DFT (r2SCAN) run on MnAuS2 in R-3m finished: Mn magnetic moment = 3.84 μ_B, S magnetic moment = -0.06 μ_B
DFT (r2SCAN) run on tetragonal LaNi2 in I4_1/amd finished: Ni magnetic moment = 0.14 μ_B
DFT (r2SCAN) run on Ta5W4Cr in P4/mmm finished: Cr magnetic moment = 1.06 μ_B
r2SCAN+U run on trigonal SrZnCoF6 in P-31c finished: Co magnetic moment = 2.65 μ_B
r2SCAN+U run on Tl2CoMnCl6 in P-1 finished: Co magnetic moment = -2.65 μ_B, Mn magnetic moment = 4.45 μ_B
DFT (r2SCAN) run on rhombohedral YMg3Ni7Rh in R3m finished: Rh magnetic moment = 0.18 μ_B
DFT (r2SCAN) run on Bi4CrS7 in C2/m finished: Cr magnetic moment = 3.37 μ_B
r2SCAN+rVV10 run on monoclinic Ta4MoS10 in Cm finished: Mo magnetic moment = -0.04 μ_B
DFT (r2SCAN) run on CoNi14Cu in Amm2 finished: Co magnetic moment = 2.04 μ_B
r2SCAN+rVV10 run on hexagonal TaWSe4 in P-6m2 finished: Ta magnetic moment = 0.34 μ_B
r2SCAN+U run on rhombohedral Rb2NiRh3F12 in R-3m finished: Ni magnetic moment = 1.74 μ_B, Rh magnetic moment = -0.24 μ_B
r2SCAN+rVV10 run on tetragonal K2RhBr2Cl4 in I4/mmm finished: Rh magnetic moment = 0.50 μ_B, Br magnetic moment = 0.09 μ_B, Cl magnetic moment = 0.03 μ_B
r2SCAN+rVV10 run on trigonal Tl2AgGdI6 in P-3 finished: Gd magnetic moment = 7.01 μ_B
r2SCAN+U run on tetragonal FeTiO4 in I-4m2 finished: Ti magnetic moment = 0.04 μ_B
DFT (r2SCAN) run on trigonal Cs2MnRhH6 in P-3m1 finished: Rh magnetic moment = 0.28 μ_B
DFT (r2SCAN) run on V2Mn4GeSi in P4/mmm finished: Mn magnetic moment = 3.39 μ_B
DFT (r2SCAN) run on TlGdBeF6 in P21/m finished: Gd magnetic moment = 6.87 μ_B
DFT (r2SCAN) run on Fe5Rh in P4/mmm finished: Rh magnetic moment = 0.96 μ_B
r2SCAN+rVV10 run on monoclinic Rb2NaCu2Br6 in C2/m finished: Cu magnetic moment = 0.29 μ_B
r2SCAN+rVV10 run on trigonal KLaPuBr6 in P-31c finished: La magnetic moment = 0.09 μ_B, Pu magnetic moment = 5.44 μ_B
DFT (r2SCAN) run on tetragonal Ca2NiIr3Sn4 in P-4m2 finished: Ni magnetic moment = 0.36 μ_B
r2SCAN+U run on trigonal CsNp(PO4)2 in P-3 finished: Np magnetic moment = 1.87 μ_B
DFT (r2SCAN) run on monoclinic Ti3Nb2Mn in P2_1/m finished: Mn magnetic moment = -3.20 μ_B
DFT (r2SCAN) run on Zr3Ti2Bi3 in P63/mcm finished: Zr magnetic moment = 0.24 μ_B, Ti magnetic moment = 0.08 μ_B
DFT (r2SCAN) run on hexagonal LaSc2Ni9 in P6_3/mmc finished: La magnetic moment = -0.04 μ_B, Sc magnetic moment = -0.07 μ_B
DFT (r2SCAN) run on monoclinic Fe5Co in P2/m finished: Co magnetic moment = 1.99 μ_B
DFT (r2SCAN) run on cubic ScMgNiIr in F-43m finished: Sc magnetic moment = -0.07 μ_B, Ni magnetic moment = 0.38 μ_B, Ir magnetic moment = 0.08 μ_B
DFT (r2SCAN) run on monoclinic Fe8Co2Si in C2/m finished: Co magnetic moment = 2.00 μ_B, Si magnetic moment = -0.13 μ_B
r2SCAN+U run on rhombohedral SrNi(SO4)2 in R-3 finished: Ni magnetic moment = 1.75 μ_B
r2SCAN+rVV10 run on monoclinic Rb2AcPuS4 in P2/m finished: Pu magnetic moment = 4.77 μ_B
DFT (r2SCAN) run on monoclinic KPuGeO5 in C2/c finished: Pu magnetic moment = 2.71 μ_B
DFT (r2SCAN) run on orthorhombic Ag8MnSe6 in Pmn2_1 finished: Mn magnetic moment = 3.53 μ_B